DFT results

compound	symmetry	functional	computed E_gap [eV]	experiment
KNa2CrO4	I222, No. 23	DFT-HSE06	2.33	-
cubic Y2O3	Ia-3	GW (G0W0 from r²SCAN)	6.21	band gap = 5.6 eV (approximate value)
Zr2TiRh2In3	Amm2, No. 38	DFT-r2SCAN	0.00	-
BaV(PO4)2	C2/m, No. 12	DFT-HSE06	3.08	-
Fr4IBr3	Cmmm	r²SCAN+rVV10	4.07	-
Sc2Co2In	Immm, No. 71	DFT-r2SCAN	0.00	-
Ag2NbO2(PO4)	C2/m	DFT-HSE06	4.06	-
C7H11N3O2S	P-1, No. 2	DFT-HSE06	3.24	-
Ba2InRuO6	P-3m1, No. 164	DFT-HSE06	2.56	-
ZnNiCr4S8	F-43m	DFT-HSE06	1.36	-
Sr3Nb4O12	Im-3	DFT-HSE06	0.00	-
C30H22	P-1, No. 2	r²SCAN+rVV10	3.30	-
SrVMnP2	I-4m2, No. 119	DFT-HSE06	0.00	-
NaLi2TlF6	R3, No. 146	DFT-r2SCAN	3.78	-
Bi4CdS7	Cm	DFT-HSE06	1.71	-
Rb2Sn3Cl8	C2/m, No. 12	DFT-HSE06	3.62	-
Aurivillius-phase barium bismuth tantalate	I4/mmm, No. 139	DFT-HSE06	3.53	-
sodium hexachloropalladate (Na2PdCl6)	P21/c, No. 14	DFT-HSE06	2.73	-
Rb3CuO2	P21/c, No. 14	DFT-HSE06	3.06	-
TaC2H6TeCl5	Cmc21, No. 36	DFT-HSE06	2.71	-
RbNa2NpI6	R3	r²SCAN+rVV10	1.89	-
Gd4C2Br3	Pnma	DFT-HSE06	0.00	-
TiMoN2	P4/mmm	DFT-HSE06	0.00	-
C26H24MnN6O2S2	P-1, No. 2	DFT-HSE06	3.40	-
CrIrAl5	P4/mmm	DFT-r2SCAN	0.00	-
LiYbAlCl6	P-31c, No. 163	DFT-HSE06	3.39	-
Ba2MgAu	Amm2, No. 38	DFT-r2SCAN	0.00	-
K2BiHCl6	P1	DFT-HSE06	4.85	-
strontium zinc oxysulfide (SrZnOS)	Pca21, No. 29	DFT-HSE06	3.50	-
C14H18Ag2I4N2	P-1, No. 2	DFT-HSE06	2.53	-
Rb2PtBr2Cl4	I4/mmm, No. 139	DFT-HSE06	2.50	-
Ba6MgGa	I4/mmm, No. 139	DFT-r2SCAN	0.00	-